Simulation summary

| compound | symmetry | case | theory | remark | result |
|---|---|---|---|---|---|
| Hf₃GeSi₄O₁₆ | P1 | - | r²SCAN | - | ΔH_f -3.00 eV per atom |
| WC-type tantalum carbide | - | neutral vacant Ta site (Va_Ta), 36-atom cell | LDA | - | average outward displacement of the defect's nearest neighbors 0.171 Å; largest host-atom relaxation distance 0.182 Å |
| MgSnN2 | R3m | (11-20) surface, 8.4 Å film | LDA | - | mean NN distance 1.997 Å; distance between the top and bottom atomic planes of the slab 6.883 Å; shortest nearest-neighbor distance 1.921 Å |
| Li₂BaSi (100) | Pmmn | 9.3 Å film | PW91 | - | CBM depth below vacuum 2.00 eV |
| wurtzite cadmium selenide (101̄0) | P6₃mc | 15.2 Å film | WC | doubtful: it includes the strain energy of another functional's geometry | E_surf 0.29 J/m2 |
| NiAs-type palladium antimonide (101̄0) | - | 3.5 Å film | LDA | - | E_surf 0.90 J/m2 |
| HfZr₂S₆ | - | atomically thin sheet | PBE | - | ionisation energy 6.34 eV |
| In3Ga2P4As | R3m | - | SevenNet-l3i5 (machine-learned potential) | - | second-order elastic constant C44 32.76 GPa; Voigt-Reuss-Hill Poisson ratio ν_VRH 0.254; calculated Vickers hardness (empirical relation) 5.346 GPa; v_L (polycrystal) 4.848 km s⁻¹; isotropic aggregate V_S 2.784 km s⁻¹; elastic Debye temperature θ_D 315.6 K |
| rutile SnO2 | P42/mnm | (001) surface, 6.5 Å film | LDA | doubtful: it includes the strain energy of another functional's geometry | E_surf 2.17 J/m2 |
| Al₄GeO₈ | C2/m | - | AM05 | doubtful: it includes the strain energy of another functional's geometry | ΔH_f -2.61 eV per atom |
| SnSi₃ | R3m | P-on-Si substitution (P_Si) (next to 4 Si), 1 in 21 | PET-OMat-S (machine-learned potential) | - | substitution energy 0.39 eV |
| Mg₅ZnO₆ (100) | C2/m | 12.8 Å film | PBEsol | doubtful: it includes the strain energy of another functional's geometry | E_surf 1.06 J/m2 |